compound, symmetry, system, method, result, measured
α-CeIr2Si2, -, -, DFT (PBE), formation energy -1.03 eV/atom, -
RbFe3O6 (rubidium iron oxide), #176, element: Fe, PBEsol+U+V (U and V by linear response), largest moment of an atom by PBEsol+U+V 3.86 μB, -
Sr2MgGe2O7, #15, -, r2SCAN meta-GGA, density 4.82 g/cm³; cohesive energy 5.28 eV/atom, -
CaGe2Cl4, C2/m, -, HSEsol, formation energy -1.18 eV/atom, -
RbAuBr4 (rubidium gold bromide), #15, -, DFT (PBE), density 4.42 g/cm³; energy above competing phases -41 meV/atom; cohesive energy 2.33 eV/atom, RbAuBr4 (phase not stated): density 4.92 g/cm³ (pycnometry)
CsBaAsP6, #4, -, DFT (PBEsol), volume 30.3 Å³/atom, -
Ag3Au2In5Se10 (silver gold indium selenide), #1, -, r2SCAN+rVV10, density 6.38 g/cm³; energy above competing phases 35 meV/atom; cohesive energy 3.31 eV/atom, -
Y4CI5, #12, -, r2SCAN+D4, density 5.40 g/cm³; energy above competing phases -12 meV/atom; states at Fermi level 0.45 per eV per atom, -
Mn2O3(OH), #7, -, r2SCAN+U, formation energy -1.73 eV/atom, -
NaMnP (sodium manganese phosphide), #129, -, HSE06 hybrid DFT, volume 19.6 Å³/atom, -
AgCo3CrS5 (silver cobalt chromium sulfide), #160, -, r2SCAN meta-GGA, formation energy -0.58 eV/atom, -
Na2MgF4 (sodium magnesium fluoride), #55, -, r2SCAN meta-GGA, formation energy -3.34 eV/atom, -
MgNi2In3Sn2, Amm2, no spin, r2SCAN meta-GGA, volume 20.5 Å³/atom, -
Lu-Zr-Rh compound Lu3ZrRh4, #229, -, DFT (PBE), shear modulus 32 GPa; Young's modulus 90 GPa, -
Ni-Ga compound NiGa2, #225, -, the RPA on formation and cohesion (on PBEsol's orbitals), formation energy by the RPA -0.30 eV per atom, -
LiPbBr3 (lithium lead bromide), #148, -, r2SCAN+rVV10, formation energy -1.28 eV/atom, -